| crystal | symmetry | theory | heat of formation [eV per atom] |
|---|---|---|---|
| (H3O)MgAlF6 | Ima2, No. 46 | r2SCAN+rVV10 | -2.83 |
| Cu2Mg2Se2S | R3m, No. 160 | HSEsol | -0.95 |